Ru(0001), with a full layer of H in fcc hollows, surface Ru atom (bonded to 2 H and 9 Ru, and to Zr of the adsorbate; level with the adsorbate-free surface's top heavy atom; one of 2 alike) beside intact adsorbed Zr(NMe2)4, coverage 0.99 per nm² by r²SCAN+rVV10 (remark: partly dissociated, with a bond stretched by over 18%; a bond of the surface opens) -> shortest Ru–H bond length 1.79 angstrom, longest Ru–H bond length 1.81 angstrom, min. Ru-Ru bond distance 2.63 angstrom, longest Ru–Ru bond 2.73 angstrom, surface–adsorbate Ru–Zr bond length 3.17 angstrom